When the reaction O-Si(SiCl3)Cl2* + iPrOH → O-Si(SiCl3)Cl(OiPr)* + HCl (co-reactant's ligand exchange; following O-H* + Si2Cl6 → O-Si(SiCl3)Cl2* + HCl; the grafted Si is bonded to one O of the surface; SiCl3 = trichlorosilyl) on α-cristobalite SiO2(101) slab with 4.9 single Si–OH groups per square nanometer of surface (periodic cell with a 1.63 nm² cross section) is calculated with transition-state theory on HSE06-D3(BJ)//r²SCAN+rVV10 (remark: r2SCAN+rVV10 missed its lab check on barriers; a higher saddle may lie on the way), the common logarithm of the reaction rate in s⁻¹ per open site under 1 Torr of reactant gas at 100 °C is 1.1, the common logarithm of the reaction rate in s⁻¹ per open site under 1 Torr of reactant gas at 200 °C is 0.7, the common logarithm of the reaction rate in s⁻¹ per open site under 1 Torr of reactant gas at 300 °C is 0.4, the common logarithm of the reaction rate in s⁻¹ per open site under 1 Torr of reactant gas at 400 °C is 0.2, the common logarithm of the rate coefficient in s⁻¹ for reaction from the adsorbed state at T = 100 °C is 2.9 and the common logarithm of the rate coefficient in s⁻¹ for reaction from the adsorbed state at T = 200 °C is 4.7.